Calculated properties

According to LAK on r²SCAN geometries, Zr-substituted InGaZnO₄ (R3m, 25% of the Zn sublattice, 3.1×10²¹ cm⁻³) (crystal with Ga and Zn in separate layers, periodic array of neutral dopants, at the undoped r2SCAN lattice, no spin-orbit coupling) (remark: not checked against measurements; the Fermi level is uncertain) has an electron Fermi energy referenced to the conduction band edge of 2.463 eV.
According to TASK on r²SCAN geometries, Al-substituted R3m InGaZnO₄ (Zn-site fraction 6.25%, dopant density 7.7×10²⁰ cm⁻³) (crystal with Ga and Zn in separate layers, periodic array of neutral dopants, at the undoped r2SCAN lattice, no spin-orbit coupling) (remark: not checked against measurements) has an electron Fermi energy referenced to the conduction band edge of 0.916 eV.
According to LAK on r²SCAN geometries, In2O3 (Ia-3) with Zr on 3.12% of the In sites (9.5×10²⁰ cm⁻³) (periodic array of neutral dopants, site beside 6 O, at the undoped r2SCAN lattice, site symmetry 2, no spin-orbit coupling) (remark: not checked against measurements; another form is close in energy, and other methods may prefer it) has a Fermi energy above the conduction band edge for jellium doping of the pure host to the same electron density of 1.174 eV.
At the LAK on r²SCAN geometries level, Zr-substituted InGaZnO₄ (R3m, 11.1% of the Ga sublattice, 1.4×10²¹ cm⁻³) (crystal with Ga and Zn in separate layers, periodic array of neutral dopants, at the undoped r2SCAN lattice, no spin-orbit coupling) (remark: not checked against measurements) shows an electron Fermi energy referenced to the conduction band edge of 1.257 eV.
According to TASK on r²SCAN geometries, W-substituted InGaZnO₄ (R3m, 11.1% of the Ga sublattice, 1.4×10²¹ cm⁻³) (crystal with Ga and Zn in separate layers, periodic array of neutral dopants, at the undoped r2SCAN lattice, site symmetry m, no spin-orbit coupling) (remark: not checked against measurements; another form is close in energy, and other methods may prefer it) has an electron Fermi energy referenced to the conduction band edge of 1.181 eV.
According to r2SCAN, Mo-doped ZnO (P63mc, 6.25% of Zn sites substituted, 2.6×10²¹ cm⁻³) (periodic array of neutral dopants, at the undoped r2SCAN lattice, no spin-orbit coupling) (remark: not checked against measurements) has a Fermi level relative to the conduction band minimum in the rigid-band model of the undoped host with the same number of electrons of 1.769 eV and a rigid-band density of states at the Fermi level of the undoped host at the same electron concentration of 3.3e+21 per eV per cm³.
According to HSE06 on r²SCAN geometries, 3C-SiC:N (F-43m, [N] = 1.5×10²¹ cm⁻³, 3.12% of C sites) (periodic array of neutral dopants, at the undoped r2SCAN lattice, no spin-orbit coupling) (remark: not checked against measurements) has a Fermi energy above the conduction band edge for jellium doping of the pure host to the same electron density of 0.668 eV.
According to r2SCAN, the Ia-3 phase of In₂O₃ in which silicon substitutes for 6.25% of the indium atoms (1.9×10²¹ dopants per cm³) (periodic array of neutral dopants, site beside 6 O, at the undoped r2SCAN lattice, site symmetry -3, no spin-orbit coupling) (remark: not checked against measurements; another form is close in energy, and other methods may prefer it) has a Fermi level relative to the conduction band minimum in the rigid-band model of the undoped host with the same number of electrons of 1.691 eV and a rigid-band density of states at the Fermi level of the undoped host at the same electron concentration of 2.4e+21 per eV per cm³.
According to LAK on r²SCAN geometries, C2/m β-Ga₂O₃ with 2.5% Ce substitution on the Ga sublattice (9.5×10²⁰ dopants/cm³) (periodic array of neutral dopants, site beside 6 O, at the undoped r2SCAN lattice, no spin-orbit coupling) (remark: not checked against measurements; dopant states pin the Fermi level, so the carrier count is an estimate) has a Fermi level relative to the conduction band minimum in the rigid-band model of the undoped host with the same number of electrons of 0.475 eV and a rigid-band density of states at the Fermi level of the undoped host at the same electron concentration of 8.7e+20 per eV per cm³.
According to TASK on r²SCAN geometries, As-doped Si₃Ge (P-4m2, 6.25% of Ge sites substituted, 7.5×10²⁰ cm⁻³) (ordered alloy, periodic array of neutral dopants, at the undoped r2SCAN lattice, no spin-orbit coupling) (remark: not checked against measurements) has a Fermi level relative to the conduction band minimum in the rigid-band model of the undoped host with the same number of electrons of 0.456 eV and a rigid-band density of states at the Fermi level of the undoped host at the same electron concentration of 4e+21 per eV per cm³.
At the LAK on r²SCAN geometries level, ZnO (space group P6_3mc) doped with 5.9×10²⁰ cm⁻³ of Ga replacing 1.39% of the Zn atoms (periodic array of neutral dopants, at the undoped r2SCAN lattice, no spin-orbit coupling) (remark: not checked against measurements) shows an electron Fermi energy referenced to the conduction band edge of 0.833 eV.
At the HSE06 on r²SCAN geometries level, La-substituted InGaZnO₄ (R3m, 25% of the Zn sublattice, 3.1×10²¹ cm⁻³) (crystal with Ga and Zn in separate layers, periodic array of neutral dopants, at the undoped r2SCAN lattice, no spin-orbit coupling) (remark: not checked against measurements) shows a Fermi energy above the conduction band edge for jellium doping of the pure host to the same electron density of 2.116 eV.
According to TASK on r²SCAN geometries, heavily fluorine-doped SnO₂ (P42/mnm) with 1.04% oxygen-site substitution (5.7×10²⁰ cm⁻³) (periodic array of neutral dopants, at the undoped r2SCAN lattice, no spin-orbit coupling) (remark: not checked against measurements) has a Fermi energy above the conduction band edge for jellium doping of the pure host to the same electron density of 0.829 eV.
According to r2SCAN, Te-doped InP (F-43m, 6.25% of P sites substituted, 1.2×10²¹ cm⁻³) (periodic array of neutral dopants, at the undoped r2SCAN+rVV10 lattice, no spin-orbit coupling) (remark: not checked against measurements; the sampled k-points may miss some valleys) has an electron Fermi energy referenced to the conduction band edge of 1.001 eV.
At the HSE06 on r²SCAN geometries level, As-substituted 4H-SiC (P63mc, dopant concentration 7.6×10²⁰ cm⁻³, 1.56% of Si positions) (periodic array of neutral dopants, site beside 4 C (quasi-cubic), at the undoped r2SCAN lattice, site symmetry 3m, no spin-orbit coupling) (remark: not checked against measurements; another form is close in energy, and other methods may prefer it) shows a Fermi level relative to the conduction band minimum in the rigid-band model of the undoped host with the same number of electrons of 0.288 eV and a rigid-band density of states at the Fermi level of the undoped host at the same electron concentration of 5.6e+21 per eV per cm³.
According to LAK on r²SCAN geometries, the F-43m SiGe host with phosphorus incorporated at 0.926% of the silicon lattice positions (2.2×10²⁰ cm⁻³) (ordered alloy, periodic array of neutral dopants, at the undoped r2SCAN lattice, no spin-orbit coupling) (remark: not checked against measurements) has a Fermi level relative to the conduction band minimum in the rigid-band model of the undoped host with the same number of electrons of 0.103 eV and a rigid-band density of states at the Fermi level of the undoped host at the same electron concentration of 3.3e+21 per eV per cm³.
According to LAK on r²SCAN geometries, 3C-SiC:N (F-43m, 0.926% of C sites, [N] = 4.5×10²⁰ cm⁻³) (periodic array of neutral dopants, at the undoped r2SCAN lattice, no spin-orbit coupling) (remark: not checked against measurements) has a Fermi energy above the conduction band edge for jellium doping of the pure host to the same electron density of 0.296 eV.
At the r2SCAN level, ZnO (space group P6_3mc) doped with 8.8×10²⁰ cm⁻³ of Ga replacing 2.08% of the Zn atoms (periodic array of neutral dopants, at the undoped r2SCAN lattice, no spin-orbit coupling) (remark: not checked against measurements) shows a Fermi level relative to the conduction band minimum in the rigid-band model of the undoped host with the same number of electrons of 1.060 eV and a rigid-band density of states at the Fermi level of the undoped host at the same electron concentration of 1.7e+21 per eV per cm³.
At the LAK on r²SCAN geometries level, 3C-SiC (F-43m) with Bi on 0.926% of the Si sites (4.5×10²⁰ cm⁻³) (periodic array of neutral dopants, at the undoped r2SCAN lattice, no spin-orbit coupling) (remark: not checked against measurements) shows a Fermi energy above the conduction band edge for jellium doping of the pure host to the same electron density of 0.296 eV.
At the LAK on r²SCAN geometries level, Hf-substituted R3m InGaZnO₄ (Ga-site fraction 4%, dopant density 4.9×10²⁰ cm⁻³) (crystal with Ga and Zn in separate layers, periodic array of neutral dopants, at the undoped r2SCAN lattice, no spin-orbit coupling) (remark: not checked against measurements) shows an electron Fermi energy referenced to the conduction band edge of 0.749 eV.
At the LAK on r²SCAN geometries level, SnO₂ (P42/mnm) doped on the O site at an atomic ratio Br/(Br+O) of 2.08% (1.1×10²¹ cm⁻³) (periodic array of neutral dopants, at the undoped r2SCAN lattice, site symmetry m, no spin-orbit coupling) (remark: not checked against measurements; another form is close in energy, and other methods may prefer it) shows a Fermi energy above the conduction band edge for jellium doping of the pure host to the same electron density of 1.253 eV.
At the r2SCAN level, the F-43m InP host with silicon incorporated at 3.7% of the indium lattice positions (7.3×10²⁰ cm⁻³) (periodic array of neutral dopants, at the undoped r2SCAN+rVV10 lattice, no spin-orbit coupling) (remark: not checked against measurements; the band is ill-defined at some k-points; the Fermi level is uncertain; the sampled k-points may miss some valleys) shows an electron Fermi energy referenced to the conduction band edge of 0.982 eV.
According to TASK on r²SCAN geometries, C2/m β-Ga₂O₃ with 2.5% Zr substitution on the Ga sublattice (9.5×10²⁰ dopants/cm³) (periodic array of neutral dopants, site beside 6 O, at the undoped r2SCAN lattice, no spin-orbit coupling) (remark: not checked against measurements) has a Fermi level relative to the conduction band minimum in the rigid-band model of the undoped host with the same number of electrons of 0.971 eV and a rigid-band density of states at the Fermi level of the undoped host at the same electron concentration of 1.8e+21 per eV per cm³.
At the HSE06 on r²SCAN geometries level, Sc-doped ZnO (P63mc, 6.25% of Zn sites substituted, 2.6×10²¹ cm⁻³) (periodic array of neutral dopants, at the undoped r2SCAN lattice, no spin-orbit coupling) (remark: not checked against measurements) shows a Fermi energy above the conduction band edge for jellium doping of the pure host to the same electron density of 1.854 eV.